crystal	space group	system	functional	result
Ti4ZnGa3	Fmmm	-	r2SCAN meta-GGA	atomic volume 15 Å³ per atom
γ′-GaSe	-	-	r2SCAN+rVV10	magnetization M 0.0 μ_B/atom
BaSrBiSbO6	R3	(11-20) surface	r2SCAN meta-GGA	surface energy γ 0.7 J m-2
Zn2GeSe4	I-4	-	HSE06 hybrid DFT	calculated band gap 2.0 eV
sinoite (Si₂ON₂)	-	-	HSE06 hybrid DFT	calculated minimum direct energy gap 6.60 eV
As3 P1 Sn2 Zn2	C2, #5	-	HSE06 hybrid DFT	calculated band gap 1.0 eV
osmium palladium antimonide (OsPdSb₆)	Pn-3, #201	-	r2SCAN meta-GGA	compression modulus 95 GPa
InSb3Se6	P21/m	-	r2SCAN+rVV10	atomic volume 28 Å³ per atom
Pb2Ti3O8	C2/m	-	r2SCAN+U	G-modulus 38 GPa; E-modulus 98 GPa
Bi2GeO5	Cmc21	(311) surface	r2SCAN meta-GGA	surface energy γ 0.8 J m-2
strontium copper silicide (SrCu₂Si₂)	I4/mmm, #139	-	r2SCAN meta-GGA	G-modulus 62 GPa; E-modulus 152 GPa
rubidium lead telluride (Rb₂Pb₂Te₃)	C2/c, #15	-	r2SCAN+rVV10	compression modulus 22 GPa